Simulation summary

Q: What does PBEsol give for YSc2InN4 (Pmm2)?
A: The unit cell dimension a is 3.270 Å, the lattice parameter b is 4.628 Å, the unit-cell edge length c is 6.525 Å, the ρ is 5.880 g/cc, the avg. NN distance r_NN is 2.260 Å and the shortest Y nearest-neighbour distance is 2.318 Å.

Q: What does PBEsol give for K4CuAs2 (R-3m) (remark: doubtful)?
A: The density of states within about 0.2 eV of the Fermi energy is 0.581 states/eV per atom.

Task: estimate the PBE result for ordered Ge₀.₇₅Si₀.₂₅ (P6₃mc, No. 186).
Answer: theoretical lowest direct band-gap energy E_dir 0.182 eV

Q: What does MACE-MPA-0 (machine-learned potential) give for Co1 Ni1 Ru1 (P3m1, No. 156)?
A: The Hill-averaged shear modulus G_H is 124.5 GPa, the E_VRH is 315.9 GPa, the elastic modulus C11 is 435.1 GPa, the elastic modulus C12 is 163.2 GPa, the elastic modulus C13 is 117.4 GPa and the elastic modulus C33 is 394.6 GPa.

Q: What does PET-MAD-S 1.6 (machine-learned potential) give for F1 Ga2 Sb1 (R3̄m, No. 166) (remark: without LO-TO splitting)?
A: The highest-frequency Γ mode without LO–TO splitting is 135 cm⁻¹.

Q: What does PBE give for SrCaHfAlO6 (F-43m) (-4.5% biaxial strain in the (001) plane)?
A: The ρ is 6.117 g/cc, the avg. NN distance r_NN is 2.026 Å, the shortest O nearest-neighbour distance is 1.788 Å, the longest O bond length in the first coordination shell is 2.094 Å and the out-of-plane strain ε_⊥ for the (001) orientation is 3.591 %.

Task: estimate the PET-OMat-S (machine-learned potential) result for ordered Ta₀.₅Nb₀.₅C (P6̄, No. 174).
Answer: Hill-averaged shear modulus G_H 129.4 GPa, E_VRH 332.6 GPa, elastic modulus C11 394.3 GPa, elastic modulus C12 193.2 GPa, elastic modulus C13 140.9 GPa and elastic modulus C33 600.9 GPa

Q: What does LDA give for Be1 Pb1 S1 Se1 (Pmm2, No. 25) (remark: doubtful: it includes the strain energy of another functional's geometry)?
A: The E_form is -0.38 eV atom⁻¹.

Q: What does PBE give for Hf1 O8 Ti1 V2 (P2, No. 3) (+1.6% biaxial strain in the (001) plane)?
A: The unit cell dimension a is 5.517 Å, the lattice parameter b is 5.529 Å, the unit-cell edge length c is 5.515 Å, the ρ is 5.207 g/cc, the avg. NN distance r_NN is 1.942 Å and the shortest V nearest-neighbour distance is 1.926 Å.

Task: estimate the rigid-ion Morse (force field) result for Cu2MgSiO4 (P-3m1) (at 3 GPa).
Answer: volume per atom 10.7 A^3/atom

Q: What does PW91 give for Ag5 Cu1 Sn2 (Pmm2, No. 25) (-0.5% uniaxial strain along [010])?
A: The volume per atom is 18.8 A^3/atom.

Q: What does SevenNet-0 (machine-learned potential) give for Al1 Ga1 O6 Sc2 (R3, No. 146)?
A: The elastic modulus C44 is 87.61 GPa, the Voigt-Reuss-Hill Poisson ratio ν_VRH is 0.314, the longitudinal sound velocity v_l (polycrystalline) is 8.366 km s⁻¹, the S-wave velocity of the polycrystalline material is 4.353 km s⁻¹ and the Debye temperature Θ_D from the average sound velocity is 659.4 K.

Task: estimate the r²SCAN result for Ta2NbSi6 (C222) (-1% biaxial strain in the (001) plane).
Answer: volume per atom 14.2 A^3/atom

Q: What does LDA give for Ga1 In2 P3 (Cm, No. 8) (P1 order)?
A: The ΔE relative to the Imm2 configuration is 8.165 meV/atom.

Task: estimate the MACE-MPA-0 (machine-learned potential) result for Mo1 O7 Sr3 Zr1 (I4mm, No. 107) (remark: without LO-TO splitting).
Answer: highest-frequency Γ mode without LO–TO splitting 638 cm⁻¹

Q: What does PBE give for Ca1 Hf3 O9 Sr2 (P4/mmm, No. 123) (at 4.5 GPa)?
A: The electron effective mass is 0.47 m_0.

Q: What does PBEsol give for O6 Sr1 Ti3 (P4/mmm, No. 123)?
A: The density of states within about 0.2 eV of the Fermi energy is 0.450 states/eV per atom and the spin polarization P close to the Fermi level is 72.71 %.

Task: estimate the PBE result for Cr1 Cs1 P2 Se7 (C2, No. 5) (+0.5% uniaxial strain along [100]).
Answer: volume per atom 31.9 A^3/atom

Q: What does PBE give for Ce1 Co2 Ge1 Sn1 (I4mm, No. 107)?
A: The volume per atom is 18.3 A^3/atom.

In the lab, unstrained ZnGeAs2 (chalcopyrite, I-42d) shows a = 5.672, c = 11.153 Å (298 K) and a density of 5.32 g/cm³.
Task: estimate the PBE result for chalcopyrite ZnGeAs2 (I-42d) (-3% uniaxial strain along [001]).
Answer: unit cell dimension a 5.812 Å, unit-cell edge length c 11.03 Å, ρ 5.133 g/cc, avg. NN distance r_NN 2.473 Å, shortest As nearest-neighbour distance 2.471 Å and longest As bond length in the first coordination shell 2.478 Å

Experiment gives unstrained Zn3P2 (P42/nmc) a density of 4.54 g/cm³ (300 K, X-ray). Experiment gives unstrained Zn3P2 (Zn3P2 type, P42/nmc) a = 8.11, c = 11.47 Å.
Q: What does PBE give for alpha-zinc phosphide (+1.6% biaxial strain in the (001) plane)?
A: The unit cell dimension a is 8.255 Å, the unit-cell edge length c is 11.25 Å, the ρ is 4.471 g/cc, the avg. NN distance r_NN is 2.375 Å, the shortest Zn nearest-neighbour distance is 2.347 Å and the longest Zn bond length in the first coordination shell is 2.641 Å.

Q: What does PBE give for Pb1 S1 Se1 Sn1 (Pmm2, No. 25) (remark: without LO-TO splitting)?
A: The highest-frequency Γ mode without LO–TO splitting is 159 cm⁻¹.

Q: What does LDA give for YSc4InN6 (Cm)?
A: The theoretical lowest direct band-gap energy E_dir is 0.503 eV.

Q: What does SevenNet-l3i5 (machine-learned potential) give for Sr2HfPbO6 (P4/mmm)?
A: The Hill-averaged shear modulus G_H is 72.91 GPa, the E_VRH is 184.7 GPa, the elastic modulus C11 is 268.8 GPa, the elastic modulus C12 is 68.19 GPa, the elastic modulus C13 is 63.92 GPa and the elastic modulus C33 is 257.9 GPa.